DFT results

DFT (r2SCAN) predicts that ordered Mg0.25Hg0.75S (P3m1) (shear strain of +2.25% between the [1-100] and [0001] directions) has an energy relative to the unstrained structure of 0.536 meV/atom and a shear component of the stress tensor of 0.304 GPa.
DFT (r2SCAN) gives Na3HF2 (Immm) (uniaxially strained by -1.6% along [001]) an energy relative to the unstrained structure of 0.720 meV/atom and a uniaxial stress σ (positive in tension) of -1.152 GPa.
MEAM (force field) predicts that L12 TiCo3 (Pm-3m) (-0.75% (001) biaxial strain) has an energy relative to the unstrained structure of 1.197 meV/atom and a half-trace of the in-plane stress tensor (compression negative) of -2.193 GPa.
AM05 gives SrLa2S2F4 (I4/mmm) (-1% (001) biaxial strain) an energy relative to the unstrained structure of 1.935 meV/atom and a half-trace of the in-plane stress tensor (compression negative) of -1.553 GPa.
DFT (r2SCAN) gives B4P3Sb (P3m1) (uniaxially strained by +0.5% along [1-100]) an energy relative to the unstrained structure of 0.349 meV/atom and a uniaxial stress σ (positive in tension) of 1.692 GPa.
rSCAN gives Mg3BN3 (P4/mmm) (uniaxially strained by -1.2% along [110]) an energy relative to the unstrained structure of 0.796 meV/atom and a uniaxial stress σ (positive in tension) of -1.916 GPa.
PET-OMAD-S (machine-learned potential) predicts that CuSi2P3 (Imm2) (-2% (100) biaxial strain) has an energy relative to the unstrained structure of 7.399 meV/atom and a half-trace of the in-plane stress tensor (compression negative) of -3.385 GPa.
MACE-MPA-0 (machine-learned potential) predicts that Sr2OIBr (Ima2) (-1.5% (100) biaxial strain) has an energy relative to the unstrained structure of 2.302 meV/atom and a half-trace of the in-plane stress tensor (compression negative) of -0.809 GPa.